formula  symmetry  system  lab value  functional  remark  result
HfZrS4  P-3m1  under +1.5% of biaxial strain in the (0001) plane  -  HSE06  -  computed width of the largest electronic gap close to E_F 1.560 eV; computed energy gap between occupied and unoccupied states 1.560 eV
hexagonal Sc2OSSe  P6_3mc, #186  (11-20) face, 7.1 Å thick layer  -  GGA-PBEsol  -  computed bandgap 1.69 eV
trigonal PdNiBi2  P-3m1, #164  -  -  GGA-PBE  -  K_0 91 GPa
Ni2ZnGe  Fm-3m  neutral Ni vacancy, 32-atom cell, from the pure elements  -  r²SCAN  -  E_f 0.16 eV
beta-Si3N4  -  (0001) face, 4.4 Å thick layer  bulk Si3N4 (γ, spinel, Fd-3m): band gap 5.05 eV  PBE0@PBE  -  computed lowest direct bandgap 3.497 eV
rhombohedral Ti2CN  R-3m, #166  (11-20) face, 7.5 Å thick layer  -  GGA-PBE  -  electron work function 3.45 eV
trigonal CuZnO2  P3m1, #156  neutral vacant O site (next to 1 Cu and 3 Zn), 36-atom simulation cell  -  LDA  -  DOS near E_F (about ±0.4 eV) 0.521 states/eV per atom
L12 AuCu3  -  (111) face, 8.6 Å thick layer  -  LDA  -  electron work function 5.18 eV
tetragonal CaLaAlO4  I4mm, #107  substitutional Ge impurity at the Al site, 1 in every 5 substituted  -  rSCAN  doubtful: it includes the strain energy of another functional's geometry  energy of substitution 6.10 eV
rhombohedral ordered Ge0.2Si0.8  R3m, #160  neutral vacant Si site (site 7 of 8), 30-atom simulation cell  -  rev-vdW-DF2  -  computed energy gap between occupied and unoccupied states 0.000 eV
HfS3  -  2D slab  -  GGA-PBE  -  ionization energy 5.88 eV
orthorhombic Li2AgAuO2  Fmmm, #69  neutral vacant Ag site, 36-atom simulation cell  -  GGA-PBEsol  -  computed width of the largest electronic gap close to E_F 1.563 eV; computed energy gap between occupied and unoccupied states 0.000 eV
B19 WIr  -  (100) face, 11.1 Å thick layer  -  GGA-PBEsol  -  DOS near E_F (about ±0.2 eV) 0.730 states/eV per atom
orthorhombic Pt3ZnO6  Cmmm, #65  neutral vacant O site (4-fold site), relative to the pure elements, supercell of 30 atoms  -  SevenNet-l3i5 (machine-learned potential)  -  E_f 2.43 eV
tetragonal ThRu2Ge2  I4/mmm, #139  neutral vacant Ru site, 25-atom simulation cell  -  r²SCAN  -  DOS near E_F (about ±0.4 eV) 0.492 states/eV per atom
cubic NaI  Fm-3m, #225  neutral H in an interstitial position, 32-atom simulation cell  undoped NaI (Fm-3m): band gap 5.9 eV  LDA  doubtful  computed width of the largest electronic gap close to E_F 1.445 eV
orthorhombic ordered NbAs0.5P0.5  Imm2, #44  -  -  GGA-PBEsol  -  frequency of the lowest Γ-point optical mode (negative values denote imaginary frequencies) 160.0 1/cm
trigonal CaMg2Bi2  P-3m1, #164  -  -  HSE06@PBE  -  computed lowest direct bandgap 1.158 eV
orthorhombic LaYO2I2  Imma, #74  2D slab, layer count 2  -  optB88-vdW  -  ionization energy 6.38 eV
monoclinic CoAuAs2S2  P2_1, #4  (100) face, 5.9 Å thick layer  -  GGA-PBE  -  average nearest-neighbor distance 2.311 Å; film thickness measured between the outermost atomic centers 4.315 Å; closest atom–atom distance 2.225 Å
tetragonal Hf2TiSiO8  I-4m2, #119  -  -  LDA  -  volume per atom 11.1 Å^3/atom
ThTiB4  Cmmm  Hf substituting for Th, 1 in 4  -  GGA-PBEsol  -  energy of substitution 0.20 eV
CrSe2  -  sheet  -  r²SCAN  -  net spin moment 0.74 μB per atom
monoclinic Y2GeSiO7  Cm, #8  substitutional N impurity at the O site (site 5 of 5), 1 in every 21 substituted  -  GGA-PBE  -  a-axis lattice constant 6.971 Å; b-axis lattice constant 9.197 Å; unit-cell edge length c 4.926 Å; average distance from the dopant site to its nearest neighbor 1.735 Å; change in average atomic volume 0.808 %